Calculations on Na<sub>3</sub>DyBi<sub>2</sub>S<sub>6</sub> (C2/m) with hybrid DFT (HSE06) (remark: 4f levels left out) yield a theoretical band gap in the presence of spin-orbit coupling of 2.13 eV and a theoretical minimum direct band gap with spin-orbit coupling of 2.32 eV.